Calculated properties

compound; case; theory; remark; result
hydroxylated α-phase Al2O3(1-102) at 4.1 terminal plus 4.1 bridging OH per nm²; reaction O-H* + TiCl4 → O-TiCl3* + HCl (first ligand exchange), in-plane supercell area of 1.22 nm²; HSE06-D3(BJ)//r2SCAN+rVV10; other bonds change too; "calculated thin-slab band gap including surface states after the reaction and removal of any gaseous product 4.34 eV; top of the slab's occupied states referenced to vacuum after the step once any gaseous product has left -8.07 eV; post-reaction slab LUMO (vs. vacuum, any volatile product removed) -3.73 eV"
a-Si3N4 with 4.3 NH2/nm² and 4.3 NH/nm²; "etch step (*N)Si(OH)3 + H2O(g) → *NH + Si(OH)4(g) (H2O breaking the last Si-N back bond; once the site has reacted with 2 H2O), surface Si with pre-reaction bonds to O of 1.63, 1.64 and 1.64 Å and to N of 1.71 Å, of which the 1.71 Å one breaks, lateral cell area 1.16 nm²"; HSE06-D3(BJ)//r2SCAN+rVV10; "its edge-sharing tetrahedra may be unusually reactive; one patch of a glass that a learned potential made; one site of one small amorphous model; the surface is metastable, as it has a lower form"; "calculated thin-slab band gap including surface states after the reaction step and removal of any gaseous product 4.42 eV; top of the slab's occupied states relative to vacuum at the end of the step, with any evolved gas removed -5.30 eV; E_LUMO of the reacted slab (E_vac = 0, any gas product removed) -0.88 eV"
clean GaN(10-10); etch step SOCl2(g) → Cl (on 1 Ga) + SOCl (on 1 Ga and 1 N) (SOCl2 breaking its S-Cl bond), simulation cell of 0.99 nm²; r2SCAN+rVV10; a lower product lies off this path; calculated Eg of the thin slab with adsorbed products, surface states included 1.77 eV
Si(110):H (1 H per top Si); etch step (*Si)(*SiH)2SiH + F(g) → (*Si)(*SiH)2Si• + HF(g) (F• taking H), simulation cell of 1.25 nm²; HSE06-D3(BJ)//r2SCAN+rVV10; its k-points omit Γ, so the gap may be too wide; "calculated thin-slab energy gap before the reaction step, taking surface states into account 2.51 eV; HOMO level of the slab before the etch step (E_vac = 0) -5.54 eV; vacuum-aligned LUMO level of the starting slab -3.03 eV; calculated thin-slab band gap including surface states after the reaction step and removal of any gaseous product 1.57 eV; top of the slab's occupied states relative to vacuum at the end of the step, with any evolved gas removed -5.28 eV; E_LUMO of the reacted slab (E_vac = 0, any gas product removed) -3.71 eV"
(101)-oriented alpha-cristobalite SiO2 with a silanol number of 4.9 OH/nm2 (all single silanols); reaction O-H* + TiCp(NMe2)3 → O-Ti(C5H5)(NMe2)2* + HNMe2 (first ligand exchange), in-plane supercell area of 1.63 nm²; HSE06-D3(BJ)//r2SCAN+rVV10; the saddle covers only a later part of the step; calculated E_LUMO − E_HOMO of the thin slab in the TS configuration (surface states counted) 3.83 eV
hydroxylated monoclinic HfO2(-111), with 2.3 terminal OH and 2.3 bridging OH per nm²; reaction O-H* + PCl3 → O-PCl2* + HCl (first ligand exchange), in-plane supercell area of 1.31 nm²; HSE06-D3(BJ)//r2SCAN+rVV10; -; "calculated E_LUMO − E_HOMO of the thin slab before the step (surface states counted) 5.93 eV; E_HOMO (slab, vs. vacuum, before reaction) -7.75 eV; E_LUMO − E_vac of the slab before reaction -1.82 eV; calculated thin-slab band gap including surface states after the reaction and removal of any gaseous product 5.45 eV; top of the slab's occupied states referenced to vacuum after the step once any gaseous product has left -7.57 eV; post-reaction slab LUMO (vs. vacuum, any volatile product removed) -2.12 eV"
hydroxylated bixbyite In2O3 (111) surface at a bridging-OH density of 3.4 nm⁻²; etch step HBr(g) → Br (held as an anion, near the surface but with no covalent bond to it) + H (on 1 O) (HBr splitting its H-Br bond, starting over In and O), simulation cell of 1.78 nm²; HSE06-D3(BJ)//r2SCAN+rVV10; -; "calculated thin-slab energy gap before the reaction step, taking surface states into account 2.70 eV; HOMO level of the slab before the etch step (E_vac = 0) -6.47 eV; vacuum-aligned LUMO level of the starting slab -3.77 eV; calculated Eg of the thin slab with adsorbed products, surface states included 2.38 eV"
bare AlN(10-10); "reaction Zn(C2H5)2(g) → ZnC2H5* + C2H5* (dissociative adsorption; ZnC2H5 goes to the N atom and C2H5 to the Al atom) at two bonded surface atoms (bare Al and bare N), in-plane supercell area of 1.23 nm²"; r2SCAN+rVV10; its k-points omit Γ, so the gap may be too wide; "calculated E_LUMO − E_HOMO of the thin slab before the step (surface states counted) 3.42 eV; calculated thin-slab Eg including surface states in the adsorbed-product state 3.19 eV"
hydroxylated monoclinic ZrO2(001), with 7.5 bridging OH per nm²; etch step *Zr + *OH + HF(g) + NH3(g) → *Zr-F + H2O(g) + NH3(g) (HF turning OH into H2O, with NH3 as the proton's relay), 1.07 nm² cell; HSE06-D3(BJ)//r2SCAN+rVV10; -; "calculated thin-slab energy gap before the reaction step, taking surface states into account 5.52 eV; HOMO level of the slab before the etch step (E_vac = 0) -7.86 eV; vacuum-aligned LUMO level of the starting slab -2.35 eV; calculated thin-slab band gap including surface states after the reaction step and removal of any gaseous product 5.58 eV; top of the slab's occupied states relative to vacuum at the end of the step, with any evolved gas removed -7.99 eV; E_LUMO of the reacted slab (E_vac = 0, any gas product removed) -2.41 eV"
clean Si(001)-2×1, strained by −1.5% in its plane; neutral As atom on Si's site, in-plane supercell area of 2.29 nm²; r2SCAN+rVV10; "a carrier lies partly on the slab's underside; its k-points omit Γ, so the gap may be too wide"; "calculated band gap of the slab model, surface states included, with As in the surface atomic layer 0.66 eV; calculated gap of the thin slab with its surface states with As in the second atomic layer 0.37 eV"
wurtzite-phase ZnO (10-10) surface without adsorbates; "etch step *OH + *OH → *O + H2O(g) (H2O forming from OH and a neighbouring OH; once the site has reacted with 2 HBr), simulation cell of 1.34 nm²"; HSE06-D3(BJ)//r2SCAN+rVV10; the initial surface may have a lower form; "calculated thin-slab energy gap before the reaction step, taking surface states into account 2.54 eV; HOMO level of the slab before the etch step (E_vac = 0) -6.94 eV; vacuum-aligned LUMO level of the starting slab -4.40 eV"
bare AlAs(110); "reaction Te(C2H5)2(g) → TeC2H5* + C2H5* (dissociative adsorption; TeC2H5 goes to the As atom and C2H5 to the Al atom) at two bonded surface atoms (bare Al and bare As), in-plane supercell area of 1.36 nm²"; HSE06-D3(BJ)//r2SCAN+rVV10; its k-points omit Γ, so the gap may be too wide; "calculated E_LUMO − E_HOMO of the thin slab before the step (surface states counted) 2.20 eV; E_HOMO (slab, vs. vacuum, before reaction) -6.00 eV; E_LUMO − E_vac of the slab before reaction -3.81 eV; calculated E_LUMO − E_HOMO of the thin slab in the TS configuration (surface states counted) 0.84 eV; calculated thin-slab Eg including surface states in the adsorbed-product state 2.24 eV"
Ge(111):H (1 H per top Ge); "etch step (*Ge)2GeH2 → the surface without it + GeH2(g) (GeH2 leaving; once the site has reacted with 1 H2), simulation cell of 1.25 nm²"; HSE06-D3(BJ)//r2SCAN+rVV10; its k-points omit Γ, so the gap may be too wide; "calculated thin-slab energy gap before the reaction step, taking surface states into account 1.88 eV; HOMO level of the slab before the etch step (E_vac = 0) -4.91 eV; vacuum-aligned LUMO level of the starting slab -3.03 eV"
Si0.5Ge0.5(100)-2×1 with one Cl saturating the dangling bond of each dimer atom; "etch step (*Si)GeCl3 + *Ge-Cl → *Si + *Ge + GeCl4(g) (GeCl4 leaving, with a neighbour's Cl; once the site has reacted with 2 Cl2), at the Ge that starts bonded to Cl at 2.18, Cl at 2.18, Cl at 2.19, Cl at 2.78 and Si at 2.53 Å, whose 2.53 Å bond breaks, 1.22 nm² cell"; HSE06-D3(BJ)//r2SCAN+rVV10; "includes the strain of a crowded layer; its k-points omit Γ, so the gap may be too wide; may include the relief of strain in an etched pit; one random arrangement of the alloy"; "calculated thin-slab band gap including surface states after the reaction step and removal of any gaseous product 1.08 eV; top of the slab's occupied states relative to vacuum at the end of the step, with any evolved gas removed -6.64 eV; E_LUMO of the reacted slab (E_vac = 0, any gas product removed) -5.56 eV"
unterminated amorphous InGaZnO4; reaction SiH(NMe2)3 → SiH(NMe2)2* + NMe2* (dissociative adsorption), in-plane supercell area of 1.16 nm²; HSE06-D3(BJ)//r2SCAN+rVV10; one patch of a glass that a learned potential made; "calculated E_LUMO − E_HOMO of the thin slab before the step (surface states counted) 2.99 eV; E_HOMO (slab, vs. vacuum, before reaction) -8.03 eV; E_LUMO − E_vac of the slab before reaction -5.04 eV; calculated E_LUMO − E_HOMO of the thin slab in the TS configuration (surface states counted) 1.84 eV; calculated thin-slab Eg including surface states in the adsorbed-product state 1.53 eV"
amorphous Si2N2O with 1.7 NH2, 3.4 OH and 3.4 NH per nm²; etch step (*N)(*O)2SiF + HF(g) + HF(g) → (*N)(*O)SiF2 + *OH + HF(g) (HF breaking the Si-O back bond, with a second HF as the proton's relay), at the Si that starts bonded to F at 1.59, O at 1.62, O at 1.62 and N at 1.70 Å, whose 1.62 Å bond breaks, 1.18 nm² cell; HSE06-D3(BJ)//r2SCAN+rVV10; "one patch of a glass that a learned potential made; one site of one small amorphous model; the surface is metastable, as it has a lower form"; "calculated thin-slab energy gap before the reaction step, taking surface states into account 5.27 eV; HOMO level of the slab before the etch step (E_vac = 0) -6.69 eV; vacuum-aligned LUMO level of the starting slab -1.42 eV; calculated thin-slab energy gap at the reaction saddle point, taking surface states into account 5.34 eV"